Computed values

With r²SCAN, we obtain for the (112̄0) facet of wurtzite cadmium(II) oxide in P6₃mc (3.6 Å film) (remark: doubtful: it includes the strain energy of another functional's geometry) a surface energy of 0.87 J/m2. Experiment gives CdO (Fm-3m) a mean surface energy of 0.5 J/m² (rough surface enthalpy from heat of dissolution of powder, heat of solution calorimetry).
Calculations on Ti4Cr3N7 in I4mm with BEEF-vdW (remark: not the ground state; doubtful: it includes the strain energy of another functional's geometry) yield a formation energy of -1.10 eV/atom.
Calculations on Mn₄NbTi in P3̄m1 with GGA-PBEsol yield a density of states within about 0.4 eV of the Fermi level of 1.390 states/eV per atom, a shear modulus (Hill average) of 68.66 GPa, a Young's modulus (Hill average) of 188.9 GPa, an elastic constant C11 of 343.8 GPa, an elastic constant C12 of 228.5 GPa and an elastic constant C13 of 186.9 GPa.
Calculations on the (010) surface of RbKSe5 in Cm (16.8 Å film) with HSE06 yield a theoretical band gap of 1.72 eV.
Calculations on the neutral point defect In_Ga (site 1 of 2) in AlGa₂InAs₄ in Pm (32-atom cell) with HSE06@PBE yield a theoretical widest gap near the Fermi level of 1.049 eV and a theoretical gap between filled and empty levels of 1.049 eV.
Calculations on a (101̄0) surface slab of AlK₂F₆ (about 10 Å thick (on the ordered crystal's own axes), with Na for the outermost K) with r²SCAN yield a work function of 8.80 eV.
With r²SCAN, we obtain for the point defect As_Se (site 2 of 4) in Cd₅MgSe₆ in R3 (1 in 12) a substitution energy of 2.29 eV.
With r²SCAN, we obtain for WTi₆O₁₂ in R3̄ a lattice constant a of 9.070 Å, a lattice constant c of 8.242 Å, a density of 5.625 g/cm³, a mean distance to the nearest neighbour of 1.978 Å and a shortest distance between two atoms of 1.974 Å.
With PET-OMat-S (machine-learned potential), we obtain for SnAu₂Sb₂ in R3̄m a formation energy of -0.08 eV/atom.
With HSE06, we obtain for the point defect Ca_Ti in ordered Zr₀.₅Ti₀.₅Te₂ in P2/m (1 in 4) a density of states within about 0.4 eV of the Fermi level of 0.231 states/eV per atom.
With rev-vdW-DF2, we obtain for BaRu2Ge2 in Fddd a density of states within about 0.4 eV of the Fermi level of 0.350 states/eV per atom.
Calculations on the neutral point defect Vac_As (site 1 of 4) in Ga₃PAs₂ in P3m1 (36-atom cell, from the pure elements) with MS1 (remark: doubtful: it includes the strain energy of another functional's geometry) yield a formation energy of 3.43 eV.